Calculated properties

Si3Ge (P-4m2) with Zn on 6.25% of the Ge sites (7.5×10²⁰ cm⁻³), ordered alloy, periodic array of neutral dopants, at the undoped r2SCAN lattice, site symmetry -42m
functional: DFT (r2SCAN)
remark: not checked against measurements
average distance from Zn to its nearest neighbors: 2.373 angstrom
displacement of the Zn atom from its ideal lattice site: 0.00 angstrom
mean bond distance between the atom to be replaced and its first neighbours in the perfect host crystal: 2.396 angstrom